Simulation summary

Task: estimate the HSE06@PBE result for tetragonal ordered Sn₀.₅Ge₀.₅S₂ [I-4, tetragonal].
Answer: calculated widest gap near the Fermi level 3.054 eV and calculated gap between filled and empty levels 3.054 eV

Task: estimate the r2SCAN+D3(BJ)-ATM result for monoclinic Cd₃S₂Se [Cm, monoclinic].
Answer: calculated widest gap near the Fermi level 1.385 eV and calculated gap between filled and empty levels 1.385 eV

Task: estimate the B3LYP+D3(BJ)-ATM result for V substituting for Ti (site 1 of 2) in HfZrTi2O8 [Cmm2] (25% V) (remark: doubtful).
Answer: calculated widest gap near the Fermi level 2.955 eV

Q: What does PBE0 give for Bi at the Pb position (site 2 of 2) in rhombohedral Pb₂SnTiO₆ [R3m, rhombohedral] (1 in every 6 substituted) (remark: doubtful: the moment doesn't fit the electron count, so bands are partly filled on this k-mesh)?
A: The calculated widest gap near the Fermi level is 2.736 eV, the calculated gap between filled and empty levels is 0.000 eV, the net spin moment of the cell is 0.778 μB and the largest spin moment on one atom is 0.637 μB.

Task: estimate the HSEsol result for Sb at the Se position in cubic KNaSe [F-43m, cubic] (1 in every 8 substituted).
Answer: calculated widest gap near the Fermi level 1.419 eV, calculated gap between filled and empty levels 0.000 eV, net spin moment of the cell 1 μB and largest spin moment on one atom 0.485 μB

Q: What does GFN1-xTB (tight binding) give for Ge at the Si position in 3C-SiC [F-43m, cubic] (1 in every 16 substituted)?
A: The calculated widest gap near the Fermi level is 1.976 eV and the calculated gap between filled and empty levels is 1.976 eV.
In experiments on undoped SiC (3C, F-43m), the band gap is 2.2 eV (298 K).

Q: What does DFT-r2SCAN give for Sn at the Sb position (next to 2 Al and 2 Ga) in orthorhombic ordered Ga₀.₇₅Al₀.₂₅Sb [Pmm2, orthorhombic] (1 in every 16 substituted)?
A: The calculated widest gap near the Fermi level is 0.585 eV and the calculated gap between filled and empty levels is 0.000 eV.

Q: What does HSEsol give for monoclinic SnSi₅Ge₆ [Pm, monoclinic]?
A: The calculated widest gap near the Fermi level is 0.831 eV and the calculated gap between filled and empty levels is 0.831 eV.